Simulation summary

* fluorinated (10-10)-oriented wurtzite ZnO, fluorine areal density 11.9×10¹⁴ cm⁻², ligand transfer F* + MoO2Cl2 → Cl* + MoO2FCl, which hands Cl to a top Zn atom (originally bonded to 4 F and 1 O), 1.34 nm² cell: r²SCAN+rVV10 (remark: other bonds change too; the surface is metastable, as it has a lower form) q_TS(Zn) of the reacting atom (Bader) 1.38 e, q_TS(F) of the reacting atom (Bader) -0.76 e, q_TS(Mo) of the reacting atom (Bader) 2.60 e, q_TS(Cl) of the reacting atom (Bader) -0.61 e